First-principles data

post-reactive complex for MoBr4 + Si2H6 → Mo(SiH3)Br3 + SiH3Br (silylation, gas phase), spin triplet | ωB97X-D3(BJ) | ΔS with respect to the free reactants at 298 K and 1 bar: -132.0 J/(mol K) | net Hirshfeld charge on the first reactant moiety: 0.00 e | net spin population on the first reactant fragment: 1.95
the product complex of the gas-phase reaction CH3C(O)OH + Si(O)(OSiH3)3 → CH2C(O)OH + Si(OH)(OSiH3)3, doublet; second reactant: a molecular model of a non-bridging oxygen, which is an Si-O radical; surface modeled: silica | ωB97X-D3(BJ) | ΔS with respect to the free reactants at 298 K and 1 bar: -199.8 J/(mol K) | net Hirshfeld charge on the first reactant moiety: 0.22 e | net spin population on the first reactant fragment: 0.99
an intermediate of the gas-phase ligand exchange Mo(CH2CHCH2)Cp(CO)2 + AlH3 → MoHCp(CO)2 + AlH2(CH2CHCH2), singlet, with both the old and the new bonds | ωB97X-D3(BJ) | ΔS with respect to the free reactants at 298 K and 1 bar: -150.2 J/(mol K) | r(Mo–Al) for the extra bond linking the two reactants: 2.76 Å | Mayer bond order for the additional inter-reactant Mo-Al bond: 0.47 | net Hirshfeld charge on the first reactant moiety: 0.21 e
reactant complex of the gas-phase protolysis Nb((CH3)3CN)(N(CH3)2)3 + HCOOH → Nb((CH3)3CN)(N(CH3)2)2(HCOO) + HN(CH3)2, multiplicity = 1 | ωB97X-D3(BJ) | ΔS with respect to the free reactants at 298 K and 1 bar: -160.8 J/(mol K) | net Hirshfeld charge on the first reactant moiety: 0.14 e
the reactant complex of the gas-phase protolysis Ni(acac)2 + HCl → Ni(acac)Cl + Hacac, triplet; Hacac: acetylacetone (enol), acac: acetylacetonate | ωB97X-D3(BJ) (remark: a ground state's spin is unsure) | ΔS with respect to the free reactants at 298 K and 1 bar: -131.3 J/(mol K)
entrance complex for the ZrCl3 + CH3Cl abstraction channel of the gas-phase ZrCl4 + CH3 reaction, 2S+1 = 2 | ωB97X-D3(BJ) | ΔS with respect to the free reactants at 298 K and 1 bar: -118.8 J/(mol K) | r(Zr–C) for the extra bond linking the two reactants: 2.92 Å | Mayer bond order for the additional inter-reactant Zr-C bond: 0.27 | net Hirshfeld charge on the first reactant moiety: -0.12 e | net spin population on the first reactant fragment: 0.17
entrance-channel complex of the gas-phase InF3 + HCOOH → In(HCOO)F2 + HF protolysis, multiplicity = 1 | ωB97X-D3(BJ) | ΔS with respect to the free reactants at 298 K and 1 bar: -160.4 J/(mol K) | net Hirshfeld charge on the first reactant moiety: -0.14 e
reactant complex of the gas-phase protolysis Ni(acac)2 + CH3OH → Ni(CH3O)(acac) + Hacac, triplet; Hacac: acetylacetone (enol), acac: acetylacetonate | ωB97X-D3(BJ) (ωB97X-V for some structures) (remark: a ground state's spin is unsure) | ΔS with respect to the free reactants at 298 K and 1 bar: -161.0 J/(mol K)